monoclinic Hf0.5Zr0.5O2, space group P21/c, doped with barium (6.25% of cation sites) and containing 3.12% compensating oxygen vacancies (coherent with the (001) plane of the polar phase at 0% biaxial strain, in its own most stable orientation, one SQS supercell (Hf15Zr15Ba2O62)) was studied in r2SCAN+rVV10, where its mean Born effective charge of Ba equals 2.88 e, its mean Born effective charge of Hf equals 5.15 e, its mean Born effective charge of Zr equals 5.20 e and its mean Born effective charge of O equals -2.60 e.